Compound & Symmetry & Case & Method & Remark & Directionally averaged hole effective mass (harmonic mean) [m_0] \\
\hline
BiOF & R-3m & [1-100], [0001] shear strain component = +4.5% & rVV10 & doubtful & 1.669 \\